We ran r2SCAN on Mg2HfGeO6 (R3) (+1.2% uniaxial strain along [0001]) and found that its average electron effective mass is 0.49 m0.
When BaCa3O12 (C2) is calculated with mBJ, the average electron effective mass is 2.13 m0.
When monoclinic Ag2 Ca1 I4 (C2/m, No. 12) is calculated with MGGAC, the average electron effective mass is 0.43 m0.
We ran LDA on monoclinic Al4 As1 Bi1 P1 Sb1 (Pm, No. 6) (remark: doubtful: the gap is so narrow that the bands may be inverted) and found that its average electron effective mass is 0.08 m0.
When C2H8MnN2O4Te2 (P21/c) (at 8 GPa) is calculated with r2SCAN, the average electron effective mass is 0.62 m0.
When monoclinic Ag2 Ge1 S3 (Cc, No. 9) is calculated with rMGGAC, the average electron effective mass is 0.21 m0.
We ran r2SCAN on YCuTe2 (C2/m) and found that its average electron effective mass is 0.50 m0.
We ran HSE06+D3(BJ) on CH7Ga3O (P-1) (-1.2% biaxial strain in the (010) plane) (remark: doubtful) and found that its average electron effective mass is 1.02 m0.
When monoclinic Al1 Ga2 Sb3 (Cm, No. 8) is calculated with PBEsol+D3 (remark: doubtful: the gap is so narrow that the bands may be inverted), the average electron effective mass is 0.02 m0.
We ran HSE06 on lanthanum zirconate pyrochlore (ε_biax = +2.4% in the (111) plane) and found that its average electron effective mass is 0.83 m0.
When triclinic Cu1 Mn1 O2 (P-1, No. 2) (ε_[100] = +2%, uniaxial) is calculated with r2SCAN, the average electron effective mass is 1.02 m0.
When monoclinic Na2 S4 Sb1 Sc1 (P2/m, No. 10) is calculated with rMS-RPBEl (remark: doubtful), the average electron effective mass is 0.44 m0.
When cubic aluminum nitride (AlN) (F-43m, No. 216) is calculated with PBEsol, the average electron effective mass is 0.37 m0.
We ran HSE06 on monoclinic Ga3 S4 Sb1 Te2 (Cm, No. 8) and found that its average electron effective mass is 0.89 m0.
We ran HSE06 on trigonal Al3 Ca3 Nb1 O14 Sn2 (P321, No. 150) and found that its average electron effective mass is 0.53 m0.
We ran GAM on tetragonal Au1 Br2 Cs1 I1 (I4/mmm, No. 139) and found that its average electron effective mass is 0.44 m0.
We ran PBEsol on orthorhombic silver dicyanamide (AgC2N3) (Pnma, No. 62) (ε_biax = -1.5% in the (001) plane) (remark: doubtful) and found that its average electron effective mass is 0.76 m0.
When trigonal Al2 As3 Ga2 P1 (P3m1, No. 156) (ε_[0001] = +2%, uniaxial) is calculated with PBEsol (remark: doubtful), the average electron effective mass is 0.08 m0.
When cubic Ba2 O6 Pb1 Ti1 (Fm-3m, No. 225) (ε_biax = +3% in the (001) plane) is calculated with GLLB-SC, the average electron effective mass is 0.42 m0.
We ran r²SCAN+SOC on monoclinic Br4 Cu2 K1 Rb5 (C2/m, No. 12) (using the KRb5Au2Br4 cell parameters) (remark: doubtful) and found that its average electron effective mass is 0.77 m0.
When C6H18Cr2N12 (R-3) is calculated with TASK (remark: doubtful), the average electron effective mass is 6.03 m0.
We ran PBEsol on orthorhombic Ba3 O7 Ti2 (Imm2, No. 44) (-3% biaxial strain parallel to (010), zero out-of-plane strain) and found that its average electron effective mass is 0.58 m0.
We ran GLLB-SC on monoclinic gallium(III) sulfide (Ga2S3) (Cm, No. 8) (ε_[001] = +0.8%, uniaxial) and found that its average electron effective mass is 0.38 m0.
We ran WC on rhombohedral Al3 Ga1 N7 Sc3 (R3m, No. 160) and found that its average electron effective mass is 0.44 m0.
We ran EV93 on triclinic C16H11IO (P1, No. 1) (at 1 GPa) (remark: doubtful) and found that its average electron effective mass is 3.08 m0.
When tetragonal Pb1 Te2 Zn1 (I-42d, No. 122) is calculated with r²SCAN+rVV10, the average electron effective mass is 0.42 m0.
We ran HISS on triclinic C2H7N3O2 (P-1, No. 2) (at 4 GPa) and found that its average electron effective mass is 2.67 m0.
When trigonal Al5 As4 In1 P2 (P3m1, No. 156) (ε_[1-100] = -1%, uniaxial) is calculated with TM, the average electron effective mass is 0.33 m0.
When C10F8 (P21/c) (at 1.5 GPa) is calculated with rVV10 (remark: doubtful), the average electron effective mass is 6.08 m0.
We ran LDA on trigonal Bi2 C1 N2 O2 (P-3m1, No. 164) and found that its average electron effective mass is 0.67 m0.
When triclinic Br1 Cl1 I1 Y1 (P-1, No. 2) (ε_[010] = +0.5%, uniaxial) is calculated with LDA, the average electron effective mass is 1.26 m0.
When GeBi2Te4 (R-3m) (-3.6% uniaxial strain along [11-20]) is calculated with mBJ, the average electron effective mass is 0.14 m0.